optPBE-vdW gives the Fe$_{5}$Ir$_{4}$(100) surface [I4/mmm] (7.8 Å thick film) (remark: doubtful: it includes the strain energy of another functional's geometry) a surface formation energy of 2.8 J m-2.
vdW-DF-C09 predicts that a sheet of NbS2 [P-6m2] (4 layers) (remark: doubtful) has a cleavage energy E$_{cl}$ of 0.6 J m-2.
r²SCAN predicts that Al$_{Mn}$ in Na$_{2}$MnSnSe$_{4}$ [I$\bar{4}$] (1-in-4 replacement) (remark: doubtful: the moment doesn't fit the electron count, so bands are partly filled on this k-mesh) has a total magnetization of the cell of 4.25 μB and a largest on-site spin moment of 4.445 μB.
r2SCAN+SOC gives As$_{Ge}$ (site 3 of 5) in Ge$_{5}$Si$_{2}$C [Pm] (1-in-20 replacement) (remark: doubtful: it includes the strain energy of another functional's geometry) an energy of substitution of 0.4 eV.
AM05 gives the (100) surface of MoNi8 [I4/mmm] (7.4 Å film) (remark: doubtful: it includes the strain energy of another functional's geometry) a surface formation energy of 3.0 J m-2.
optPBE-vdW predicts that Pb$_{Sn}$ (next to 2 Ge and 2 Si) in SnGe$_{4}$Si [P1] (1-in-4 replacement) has a density of states within about 0.4 eV of the Fermi energy of 0.061 states/eV per atom.
LDA gives GeSc$_{2}$Te$_{4}$ [I$\bar{4}$m2] a volume of 27 Å³ per atom.
PBEsol predicts that a neutral Mn-on-Fe antisite in Mn2FeTaO6 [R3] (40-atom cell, from the pure elements) has an E$_{form}$ of -0.6 eV.
SOGGA predicts that Ta$_{Sr}$ in SrCa$_{2}$Ga$_{2}$ [I4/mmm] (1-in-5 replacement) has a density of states within about 0.4 eV of the Fermi energy of 0.771 states/eV per atom.
r2SCAN+SOC gives the Sr$_{2}$Pd(101) surface [I4/mcm] (5.1 Å thick film) (remark: doubtful: it includes the strain energy of another functional's geometry) a surface formation energy of 0.5 J m-2.
HSE06 gives the Sc$_{2}$MnRh$_{3}$(10$\bar{1}$0) surface [P$\bar{3}$m1] (11.5 Å thick film) a magnetic moment per atom of 0.8 Bohr magnetons per atom.
PBEsol predicts that La4Sc [I4/mmm] has a volume of 32 Å³ per atom.
r²SCAN gives CaLaSe$_{2}$ [I4$_{1}$/amd] an a-axis lattice constant of 6.031 Å and a c of 12.04 Å.
HSE06 predicts that Cl$_{Br}$ in Fr$_{2}$ScTlBr$_{6}$ [Fm$\bar{3}$m] (1-in-24 replacement) has an energy of substitution of -0.4 eV.
SevenNet-0 (machine-learned potential) gives Y2IrNiAl [Imm2] a volume of 20 Å³ per atom.
LDA predicts that Na$_{i}^{0}$ in disodium hexafluorotitanate (Na$_{2}$TiF$_{6}$) [P$\bar{3}$1m] (27-atom supercell, referenced to the pure elements) (remark: doubtful: it includes the strain energy of another functional's geometry) has an E$_{form}$ of -1.2 eV.
r²SCAN predicts that Co$_{Ni}$ in Ti$_{3}$NiS$_{6}$ [P$\bar{3}$1c] (1-in-4 replacement) has an a-axis lattice constant of 5.872 Å, a c of 11.26 Å, a ⟨d$_{NN}$⟩ (dopant site, 6-fold coordination) of 2.329 Å and a relative variation of the volume per atom of -0.651 %.
MACE-MPA-0 (machine-learned potential) gives Ni$_{2}$CuAl$_{4}$ [R$\bar{3}$m] an isotropic shear modulus μ (Hill approximation) of 66.98 GPa, an aggregate Young's modulus Y (VRH) of 172.2 GPa, a C$_{11}$ of 239.4 GPa, a C$_{12}$ of 97.81 GPa, a C$_{13}$ of 72.16 GPa and a C$_{33}$ of 244.5 GPa.
r²SCAN gives SrAl$_{2}$As$_{2}$ [P6$_{3}$/mmc] a volume of 25 Å³ per atom.
HSE06 gives B$_{i}^{0}$ in V$_{2}$Ru [I4/mmm] (in the ruthenium-rich limit, using a cell of 27 atoms) (remark: doubtful: it includes the strain energy of another functional's geometry) an E$_{form}$ of 1.7 eV.
TPSS predicts that Y$_{Ba}$ in BaRh$_{3}$Ge$_{2}$ [P6/mmm] (1-in-6 replacement) (remark: doubtful: it includes the strain energy of another functional's geometry) has an energy of substitution of -0.7 eV.
rVV10 gives a 2D sheet of TaSnS$_{4}$ [C2/m] (1 layer thick) a density of states within about 0.2 eV of the Fermi energy of 0.425 states/eV per atom.
HSE06 predicts that Ca2Bi2O7 [Imma] has a computed energy band gap of 2.0 eV.
AM05 gives As substituting for P (site 2 of 6) in GaB2P3 [Cm] (1 in 12) a computed widest DOS gap near the Fermi level E$_{F}$ of 0.296 eV and a computed highest occupied to lowest unoccupied eigenvalue gap of 0.296 eV.